1. Cu4SnN4 (P-43m): PBE+D3(BJ) (remark: doubtful: it includes the strain energy of another functional's geometry) formation energy 0.79 eV per atom
2. orthorhombic Fe$_{3}$Ir$_{4}$In (Pmmm): DFT (PBEsol) formation energy 0.13 eV per atom
3. tetragonal GeTe$_{2}$ (P4$_{2}$/nmc): r2SCAN+rVV10 (remark: doubtful: it includes the strain energy of another functional's geometry) formation energy 0.03 eV per atom
4. altaite (PbTe): PET-MAD-S 1.6 (machine-learned potential) formation energy -0.53 eV per atom [experiment: formation enthalpy -68.6 kJ/mol (cubic, 298 K)]
5. HfSi2O6 (C222): DFT (LDA) formation energy -3.27 eV per atom
6. monoclinic NaCu$_{3}$Ru$_{2}$S$_{6}$ (C2/m): MS2 (remark: doubtful: it includes the strain energy of another functional's geometry) formation energy -0.24 eV per atom
7. SrNi2P4 (Fddd): DFT (PBE) formation energy -0.66 eV per atom
8. hexagonal Nb$_{2}$SSe$_{3}$ (P$\bar{6}$m2): PBE+D3(BJ) formation energy -0.93 eV per atom
9. cubic Be$_{15}$Cr$_{6}$Cu$_{8}$ (Fm$\bar{3}$m): DFT (PBE) formation energy -0.02 eV per atom
10. monoclinic TiGeSiN$_{4}$ (Pm): DFT (PBE) (remark: doubtful: it includes the strain energy of another functional's geometry) formation energy -0.68 eV per atom
11. Ba2ZrRuO6 (P4/mmm): DFT (PBEsol) (remark: not the ground state) formation energy -2.61 eV per atom
12. monoclinic Ta$_{3}$VC$_{4}$ (C2/m): LAK (remark: doubtful: it includes the strain energy of another functional's geometry) formation energy -0.62 eV per atom
13. FeCo3 (Pm-3m): SCAN formation energy -0.07 eV per atom
14. Ru4Ge3Si (R3): PET-OMat-S (machine-learned potential) formation energy -0.33 eV per atom
15. Al$_{4}$Te$_{2}$SeS, sheet: DFT (LDA) (remark: doubtful: it includes the strain energy of another functional's geometry) formation energy -0.49 eV per atom
16. La3Si2 (P4/mbm): DFT (r2SCAN) formation energy -0.71 eV per atom
17. tetragonal RuCuAl$_{2}$ (P4/mmm): DFT (PBEsol) formation energy -0.51 eV per atom
18. PbTi2SnO6 (P4mm): WC formation energy -2.35 eV per atom
19. orthorhombic LaScAl$_{2}$O$_{6}$ (Imm2): DFT (PBEsol) formation energy -3.35 eV per atom
20. monoclinic CoPt$_{2}$NiAl$_{4}$ (Pm): DFT (LDA) (remark: doubtful: it includes the strain energy of another functional's geometry) formation energy -0.78 eV per atom
21. SbI$_{2}$, sheet: DFT (LDA) formation energy -0.24 eV per atom
22. trigonal Ge$_{11}$Sn (P3m1): MACE-MPA-0 (machine-learned potential) formation energy 0.02 eV per atom
23. orthorhombic HfZrSi$_{2}$O$_{8}$ (C222): DFT (r2SCAN) (remark: doubtful: it includes the strain energy of another functional's geometry) formation energy -3.09 eV per atom
24. Ti3VO8 (C222): DFT (PBE) (remark: doubtful: it includes the strain energy of another functional's geometry) formation energy -2.90 eV per atom
25. rhombohedral SiSn (R$\bar{3}$m): optB88-vdW formation energy 0.26 eV per atom
26. hexagonal Na$_{2}$Hg$_{2}$CS (P$\bar{6}$m2): DFT (r2SCAN) (remark: doubtful: it includes the strain energy of another functional's geometry) formation energy 0.41 eV per atom
27. hexagonal Zn$_{3}$S$_{2}$Se (P6$_{3}$mc): PBEsol+D3(BJ) formation energy -0.77 eV per atom
28. hexagonal Mn$_{2}$SeTe (P$\bar{6}$m2): PET-OMat-S (machine-learned potential) formation energy -0.22 eV per atom
29. rhombohedral ScAlBi$_{2}$ (R$\bar{3}$m): rSCAN (remark: doubtful: it includes the strain energy of another functional's geometry) formation energy -0.17 eV per atom
30. TaNbMo2P4 (Amm2): AM05 (remark: doubtful: it includes the strain energy of another functional's geometry) formation energy -0.88 eV per atom
31. hexagonal Mn$_{5}$Ge$_{3}$ (P6$_{3}$/mcm): PET-OMat-S (machine-learned potential) formation energy -0.13 eV per atom
32. trigonal LaTiAl$_{2}$O$_{6}$ (P$\bar{3}$m1): DFT (PBE) formation energy -2.87 eV per atom